Calculated properties

[DD-PBE0 on HSE06 geometries] alpha-Al2O3 [R-3c], interstitial Cu, charge 0, spin 1/2, about C1 symmetry, nucleus: O with 4 Al at 1.87 to 2.00 Å, 1.89 Å from the atom with the most spin (remark: this charge is never the stable one): isotropic hyperfine parameter a for ¹⁷O = -29.6 MHz, anisotropic ¹⁷O hyperfine coupling constant b (A∥ = a + 2b) = -2.47 MHz, ¹⁷O nuclear quadrupole coupling e²Qq/h = 2.87 MHz, Voronoi atomic spin population ρ = 0.017 electrons
[r²SCAN on HSE06 geometries] IGZO [P2/m, #10], S_O center, Ga and Zn ordered in rows, charge +3, spin 1/2, on the O site with 3 In and 1 Zn at a mean 2.12 Å, about C1 symmetry, nucleus: O with 2 Zn at 1.85 to 1.97 Å and 1 Ga at 1.86 Å, 3.37 Å from the atom with the most spin (remark: this charge is never the stable one; in a test radical the isotropic part was over 25% off the all-electron value): isotropic hyperfine parameter a for ¹⁷O = -13.4 MHz, anisotropic ¹⁷O hyperfine coupling constant b (A∥ = a + 2b) = -7.40 MHz
[HSE] quartz (silica) [P3₂21, #154], (P_Si + Oᵢ) complex, charge 0, spin 1/2, about C2 symmetry, nucleus: O with 1 Si at 1.61 Å and 1 P at 1.65 Å, 2.14 Å from the atom with the most spin, mean of 2 alike: isotropic hyperfine parameter a for ¹⁷O = -19.7 MHz, anisotropic ¹⁷O hyperfine coupling constant b (A∥ = a + 2b) = -21.6 MHz, ¹⁷O nuclear quadrupole coupling e²Qq/h = -6.78 MHz, EFG asymmetry parameter η = 0.33, Voronoi atomic spin population ρ = 0.113 electrons, s contribution to the site's PAW-sphere spin magnetisation = 0.003 electrons
[PBEsol on HSE06 geometries] monoclinic HfO2 [P21/c], La on Hf's site next to a vacancy of O, charge 0, spin 1/2, on the O site with 3 Hf at a mean 2.08 Å, about C1 symmetry, nucleus: O with 3 Hf at 2.08 to 2.13 Å and 1 La at 3.13 Å, 2.13 Å from the atom with the most spin: isotropic hyperfine parameter a for ¹⁷O = -6.94 MHz, anisotropic ¹⁷O hyperfine coupling constant b (A∥ = a + 2b) = -1.78 MHz, ¹⁷O nuclear quadrupole coupling e²Qq/h = -1.21 MHz, Voronoi atomic spin population ρ = 0.035 electrons
[DD-PBE0 on HSE06 geometries] zinc oxide, (In_Zn + V_Zn) complex, charge 0, spin 1/2, about C1 symmetry, nucleus: O with 3 Zn at 2.00 to 2.01 Å, with the most spin: isotropic hyperfine parameter a for ¹⁷O = -52.8 MHz, anisotropic ¹⁷O hyperfine coupling constant b (A∥ = a + 2b) = -125 MHz, ¹⁷O nuclear quadrupole coupling e²Qq/h = -12.9 MHz, Voronoi atomic spin population ρ = 0.848 electrons
[DD-PBE0 on HSE06 geometries] zircon-type hafnium silicate, P_Si center, charge -2, spin 1/2, about C1 symmetry, nucleus: O with 1 P at 1.68 Å and 2 Hf at 2.09 to 2.19 Å, 1.68 Å from the atom with the most spin (remark: this charge is never the stable one): isotropic hyperfine parameter a for ¹⁷O = -60.1 MHz, anisotropic ¹⁷O hyperfine coupling constant b (A∥ = a + 2b) = -17.8 MHz, ¹⁷O nuclear quadrupole coupling e²Qq/h = -3.11 MHz, Voronoi atomic spin population ρ = 0.113 electrons
[PBEsol on HSE06 geometries] monoclinic gallium(III) oxide, Gaᵢ center, charge +2, spin 1/2, about Cs symmetry, nucleus: O with 3 Ga at 1.82 to 1.84 Å, 1.82 Å from the atom with the most spin (remark: this charge is never the stable one): isotropic hyperfine parameter a for ¹⁷O = -79.0 MHz, anisotropic ¹⁷O hyperfine coupling constant b (A∥ = a + 2b) = -6.42 MHz, ¹⁷O nuclear quadrupole coupling e²Qq/h = 6.16 MHz, Voronoi atomic spin population ρ = 0.050 electrons
[r²SCAN on HSE06 geometries] monoclinic zirconium dioxide [P2₁/c, #14], V_O center, charge +1, spin 1/2, on the O site with 3 Zr at a mean 2.09 Å, about C1 symmetry, nucleus: O with 3 Zr at 2.06 to 2.12 Å, 3.63 Å from the atom with the most spin (remark: in a test radical the isotropic part was over 25% off the all-electron value): isotropic hyperfine parameter a for ¹⁷O = -9.78 MHz, anisotropic ¹⁷O hyperfine coupling constant b (A∥ = a + 2b) = -3.03 MHz
[PBEsol on HSE06 geometries] bixbyite In2O3 [Ia-3], Zn on In's site next to interstitial H, charge +1, spin 1/2, on the In site with 6 O at a mean 2.19 Å, about C1 symmetry, nucleus: O with 4 In at 2.14 to 2.29 Å, 2.66 Å from the atom with the most spin: isotropic hyperfine parameter a for ¹⁷O = -7.17 MHz, anisotropic ¹⁷O hyperfine coupling constant b (A∥ = a + 2b) = -22.6 MHz, ¹⁷O nuclear quadrupole coupling e²Qq/h = -1.52 MHz, Voronoi atomic spin population ρ = 0.142 electrons
[PBEsol on HSE06 geometries] anatase titanium dioxide [I4₁/amd, #141], Al_Ti center, charge +1, spin 1, about Cs symmetry, nucleus: O with 3 Ti at 1.92 to 2.00 Å, 2.78 Å from the atom with the most spin, mean of 2 alike (remark: a lower, rearranged state exists): isotropic hyperfine parameter a for ¹⁷O = -2.62 MHz, anisotropic ¹⁷O hyperfine coupling constant b (A∥ = a + 2b) = -3.97 MHz, ¹⁷O nuclear quadrupole coupling e²Qq/h = -0.92 MHz, Voronoi atomic spin population ρ = 0.050 electrons
[DD-PBE0 on HSE06 geometries] cassiterite (tin dioxide), Si_Sn center, charge +1, spin 1/2, about C2v symmetry, nucleus: O with 1 Si at 1.82 Å and 2 Sn at 2.12 to 2.14 Å, 2.64 Å from the atom with the most spin, mean of 4 alike: isotropic hyperfine parameter a for ¹⁷O = -2.70 MHz, anisotropic ¹⁷O hyperfine coupling constant b (A∥ = a + 2b) = -4.90 MHz, ¹⁷O nuclear quadrupole coupling e²Qq/h = 6.15 MHz, Voronoi atomic spin population ρ = 0.025 electrons